formula, space group, observed, method, K0 [GPa]
Pd, Fm-3m, "bulk modulus 193.06 GPa (cubic, 298 K)", r²SCAN+rVV10, 196
post-perovskite CaPtO3, -, -, r2SCAN, 168